| Compound | Space group | System | Method | Result | experiment |
|---|---|---|---|---|---|
| NiPdZn10 | #44 | +0.75% uniaxial strain along [010] | DFT-r2SCAN | lattice constant a 8.124 Å; lattice constant b 8.581 Å; lattice constant c 4.654 Å; density 8.383 g/cm³; mean distance to the nearest neighbour 2.609 Å; shortest distance from Zn to its first shell of neighbours 2.599 Å | - |
| 4H-germanium | #194 | - | DFT-r2SCAN | bulk modulus 76 GPa | Ge (diamond, Fd-3m): bulk modulus = 75 GPa (300 K) |